Simulation summary

formula  system  method  remark  core-level C 1s binding-energy shift (relative to C bonded to 3 H and N in gaseous NMe3) [eV]
amorphous SiO2 bearing 4.1 OH groups per square nanometer  C atom (in a molecule with no bond to the surface; bonded to 3 H and N; one of 3 alike) of intact adsorbed NMe3, θ = 0.69 nm⁻²  HSE06 ΔSCF on r2SCAN+rVV10 geometries  not checked against measurements; one small patch, and a learned potential made the glass; the surface is metastable, as it has a lower form; at best metastable, as a reacted form is lower  0.58